Computed values

At the transition-state theory with Eckart tunneling on ωB97M-V//ωB97X-D3(BJ) level, the ligand redistribution GeH2(CH3)2(g) + Al(CH3)3(g) → GeH(CH3)3(g) + AlH(CH3)2(g) (remark: not checked against measurements) shows a log10 k at 100 °C (high-pressure limit, k in cm³ molecule⁻¹ s⁻¹) of -29.1, a log10 k at 200 °C (high-pressure limit, k in cm³ molecule⁻¹ s⁻¹) of -26.1, a log10 k at 300 °C (high-pressure limit, k in cm³ molecule⁻¹ s⁻¹) of -24.1 and a log10 k at 400 °C (high-pressure limit, k in cm³ molecule⁻¹ s⁻¹) of -22.7. At the PBEsol on HSE06 geometries level, the Zr–La complex (Zr_Hf–La_Hf) in monoclinic hafnium oxide (charge 0, spin 1/2, about C1 symmetry, nucleus: O with 2 Hf at 2.04 to 2.10 Å, 1 O at 2.09 Å and 1 La at 2.36 Å, with the most spin) shows a ¹⁷O hyperfine coupling (A_xx + A_yy + A_zz)/3 of -35.7 MHz, a uniaxial hyperfine constant b of the oxygen-17 nucleus (A∥ = a + 2b) of -67.1 MHz, a ¹⁷O C_Q of -6.33 MHz and a local spin population from Voronoi analysis of 0.418 electrons. According to HSE06 on r2SCAN geometries, an In atom (neighbours O at 2.02, 2.11, 2.13, 2.15 and 2.29 Å; nearest metal Ga at 2.91 Å; 5.43 Å from the defect) at an O vacancy holding one H (charge 0; as H on metal; the missing O was bonded to 1 In and 2 Ga; nearest metals Ga at 1.7 Å, Ga at 1.9 Å, In at 2.4 Å, Ga at 3.4 Å and Zn at 3.5 Å) in amorphous multicomponent oxide with In, Ga and Zn cations in a mole ratio of 1:4:1 (remark: a learned potential made the glass; it may ionize in a larger cell; this form is never the stable one in HSE06) has an integrated s spin density within the atom's PAW sphere of 0.006 electrons, an atomic p spin population (PAW sphere) of 0.002 electrons and an atomic d spin population ρ_d within the PAW radius of 0.001 electrons. At the HSE06-D3(BJ)//r2SCAN+rVV10 with a ωB97M-V cluster correction level, the etch step (*O)2SiF2 + HF(g) + HF(g) → (*O)SiF3 + *OH + HF(g) (HF breaking the Si-O back bond, with a second HF as the proton's relay; once the site has reacted with 1 HF) on α-quartz SiO2(10-10) with 7.6 vicinal silanols per nm² (1.31 nm² cell) (remark: not checked against measurements) shows a co-adsorption energy of the two reactant molecules (negative if bound) of -1.21 eV, a reaction energy from separated reactants to separated products of 0.07 eV and an energy change on forming the adsorbed products from the separated reactants of -0.17 eV. According to rev-vdW-DF2, Cu6 supported on H-capped Si(110), with a single H atom per top-layer Si atom (lowest-lying isomer found, unreacted with the support) (remark: the same calculation in r2SCAN+rVV10 missed its lab check; includes a change of depth between the clusters; a larger cell may hold a lower, longer shape; rests on an intact structure that is metastable against reacting with the surface) has a splitting energy into 4-atom + 2-atom adsorbed clusters of 1.57 eV. At the r2SCAN on r2SCAN+rVV10 geometries level, a substrate-free HfO2 film with a thickness of 6 cation layers, cut parallel to the (111) plane of the polar Pca21 crystal (1×2 slab, polar direction c, coverage of 2 OH⁻ (positive face) and 2 H⁺ (negative face) per 90 Å² cell, 1 substitutional Si per cell on the Hf sublattice in the negative face's first cation plane) (remark: not checked against measurements; sensitive to the arrangement of H) shows a Δ[E_vac(+P face) − E_vac(−P face)] on doping of -0.30 eV. According to harmonic transition-state theory on optB88-vdW//rev-vdW-DF2, *Al(CH3)3 decomposition to *Al(CH3)2 + *CH3 over the Al-terminated (110) facet of Al3Ti already covered by 17.9 Ti adatoms per nm² (A = 1.4 nm²) (remark: the same calculation in rev-vdW-DF2 missed its lab check on clean surfaces' barriers; the surface itself rearranges; the program warned about an electronic state; the layer rearranges into a lower form than its reference; no saddle was found on the path) has a log10 of the reverse rate constant in s⁻¹ at 300 °C, per site at unit coverages of 2.7. At the r2SCAN+rVV10 level, Ga-doped antipolar orthorhombic Pbca ZrO2 with 6.25% Ga on the cation sites and 1.56% charge-compensating O vacancies on the O sites (coherent with the (111) plane of the polar phase at +2% biaxial strain, in its own most stable orientation, one SQS supercell (Zr30Ga2O63)) shows a mean atomic charge of Ga from Bader analysis of 1.99 e, a mean atomic charge of Zr from Bader analysis of 2.69 e and a mean atomic charge of O from Bader analysis of -1.34 e. According to r2SCAN with HSE06 band edges, a Hf atom occupying an Al lattice site in Ga3AlP4 (gallium aluminum phosphide) in P-43m, No. 215 (ordered alloy) (remark: this method missed its lab check) has a most positive stable charge state of 1 e and a lowest thermodynamically stable charge state of -1 e. At the r2SCAN level, an O atom (bonded to 2 In and 1 Zn; 3.93 Å from the defect) at interstitial H (charge +1; as a hydroxyl; nearest metals Zn at 2.3 Å, Zn at 2.6 Å, In at 2.7 Å, Ga at 2.7 Å and Zn at 2.7 Å) in a-InGaZnO4 cooled at a rate of 270 × 10¹² K/s (remark: such values missed their lab check; a learned potential made the glass) shows a ¹⁷O quadrupole coupling C_Q (eQV_zz/h) of 2.53 MHz and an asymmetry η_Q of the quadrupole coupling tensor of 0.30. At the r2SCAN+rVV10//rev-vdW-DF2 level, the elementary step AlH(CH3)2* → Al(CH3)2* + H* over Al/Co-terminated CoAl(110) with 14.3 Al adatoms per nm² (A = 0.91 nm²) (remark: the same calculation in rev-vdW-DF2 missed its lab check on clean surfaces' barriers; an adsorbed state may be short-lived; the slab's lower magnetic state isn't used) shows a reverse activation barrier from the separately adsorbed products of 0.01 eV. According to HSE06 on r2SCAN geometries, an O atom (bonded to 3 Ga; 3.97 Å from the defect) (the lower in coupling of 2 such) at an O vacancy holding one H (charge -1; as H on metal; the missing O was bonded to 3 Ga; nearest metals Ga at 1.7 Å, Ga at 1.9 Å, Ga at 2.1 Å, Ga at 3.1 Å and Ga at 3.3 Å) in Ga2O3 (amorphous) (remark: such values missed their lab check; a learned potential made the glass; metals trap two of the electrons; includes a lasting rearrangement of the glass) has a ¹⁷O quadrupole coupling C_Q (eQV_zz/h) of 5.38 MHz.